Computed values

[rVV10] Mo₃TiS₄Se₄ in P3m1, Cl_{S} (site 1 of 4), 1 in 16: electronic density of states near the Fermi level (within about 0.4 eV) = 0.313 states/eV per atom
[HSE06] HgZn5S3Se3 in Pmm2, neutral Hg-on-S antisite (site 3 of 3), 24-atom cell: calculated largest gap near EF = 0.233 eV, calculated HOMO-LUMO gap = 0.233 eV